Q: What does MEAM (force field) give for L10 FePt (at p = 12 GPa)?
A: The lowest optical phonon at the zone centre (negative if imaginary) is 195.3 cm⁻¹.

Task: estimate the DFT-HSE06 result for WH (P6<sub>3</sub>/mmc) (-4.5% biaxial (0001) strain at constant perpendicular cell length).
Answer: lowest optical phonon at the zone centre (negative if imaginary) 166.5 cm⁻¹

Q: What does DFT (LDA) give for AuSiP<sub>2</sub> (P-4m2)?
A: The lowest optical phonon at the zone centre (negative if imaginary) is 97.02 cm⁻¹.

Q: What does DFT-HSE06 give for BaHfAs<sub>2</sub> (P6<sub>3</sub>/mmc)?
A: The lowest optical phonon at the zone centre (negative if imaginary) is 47.72 cm⁻¹.

Q: What does DFT-PBEsol give for BaSrCa2Bi2O (I4mm)?
A: The lowest optical phonon at the zone centre (negative if imaginary) is 51.90 cm⁻¹.

Task: estimate the DFT-HSE06 result for LiVTe2 (P63/mmc) (on the lattice of LiNbTe2).
Answer: lowest optical phonon at the zone centre (negative if imaginary) 31.68 cm⁻¹

Q: What does PET-OMAD-S (machine-learned potential) give for Cu<sub>3</sub>Sc<sub>3</sub>SiSe<sub>8</sub> (P-4) ((001) in-plane biaxial strain of -1.2%)?
A: The lowest optical phonon at the zone centre (negative if imaginary) is 29.66 cm⁻¹.

Q: What does PET-OMAD-S (machine-learned potential) give for Ti2CN4 (P-3m1)?
A: The lowest optical phonon at the zone centre (negative if imaginary) is 150.2 cm⁻¹.

Q: What does DFT-PBEsol give for LiAuO<sub>2</sub> (C2/m)?
A: The lowest optical phonon at the zone centre (negative if imaginary) is -111.7 cm⁻¹, the mean electronic relative permittivity is 5.905, the onset of strong absorption (10 per μm) is 2.076 eV, the reflectance at 589 nm is 27.95 %, the refractive index at 589 nm is 3.151 and the extinction coefficient at 589 nm is 0.511.

Task: estimate the DFT-PBEsol result for WMo<sub>2</sub> (P-1) ((010) in-plane biaxial strain of -3%).
Answer: lowest optical phonon at the zone centre (negative if imaginary) 126.8 cm⁻¹

Task: estimate the DFT-r2SCAN result for PbSn<sub>2</sub>ZnS<sub>4</sub> (Cm) (+3% biaxial (100) strain at constant perpendicular cell length).
Answer: lowest optical phonon at the zone centre (negative if imaginary) 40.09 cm⁻¹, mean electronic relative permittivity 8.016 and long-wavelength refractive index (mean over directions) 2.831

Q: What does DFT (LDA) give for VNi<sub>2</sub>Zn (P4/mmm)?
A: The lowest optical phonon at the zone centre (negative if imaginary) is 162.4 cm⁻¹.

Q: What does PET-MAD-S 1.6 (machine-learned potential) give for Sr2PdGe (Amm2)?
A: The lowest optical phonon at the zone centre (negative if imaginary) is 62.04 cm⁻¹.

Task: estimate the DFT-PBEsol result for ZrV<sub>3</sub>B<sub>4</sub> (Pmm2).
Answer: lowest optical phonon at the zone centre (negative if imaginary) 158.6 cm⁻¹, electron-phonon coupling constant λ 0.213 and electrons' mean free path at 300 K 9.698 nm

Task: estimate the SOGGA11 result for ordered In<sub>0.8</sub>Ga<sub>0.2</sub>N (Imm2).
Answer: lowest optical phonon at the zone centre (negative if imaginary) 69.38 cm⁻¹

Q: What does DFT-HSE06 give for D022 NbPd<sub>3</sub> (-1.5% biaxial (110) strain at constant perpendicular cell length)?
A: The lowest optical phonon at the zone centre (negative if imaginary) is 154.3 cm⁻¹.

Q: What does DFT-PBEsol give for NbTe (P6<sub>3</sub>/mmc)?
A: The lowest optical phonon at the zone centre (negative if imaginary) is 129.3 cm⁻¹.

Task: estimate the DFT-r2SCAN result for MoSi2-type Au<sub>2</sub>Al (under uniaxial strain of +1.6% in the [110] direction, other dimensions fixed).
Answer: lowest optical phonon at the zone centre (negative if imaginary) 78.02 cm⁻¹

Task: estimate the SevenNet-0 (machine-learned potential) result for CdNbPd2 (P4/mmm).
Answer: lowest optical phonon at the zone centre (negative if imaginary) 72.95 cm⁻¹

Q: What does DFT-r2SCAN give for Ca2PtGaN (P4/mmm)?
A: The lowest optical phonon at the zone centre (negative if imaginary) is 31.72 cm⁻¹.

Task: estimate the SG4 result for NiGaGe (P4/nmm).
Answer: lowest optical phonon at the zone centre (negative if imaginary) 95.24 cm⁻¹

Task: estimate the DFT-HSE06 result for Pt3Ag2 (P-3m1).
Answer: lowest optical phonon at the zone centre (negative if imaginary) 31.70 cm⁻¹

Q: What does DFT-r2SCAN give for La<sub>3</sub>As<sub>2</sub>Se (Immm)?
A: The lowest optical phonon at the zone centre (negative if imaginary) is 87.86 cm⁻¹.

Task: estimate the MACE-MPA-0 (machine-learned potential) result for Sr2CaPbTe4 (P2/m) (+1% uniaxial strain along [001]).
Answer: lowest optical phonon at the zone centre (negative if imaginary) 42.62 cm⁻¹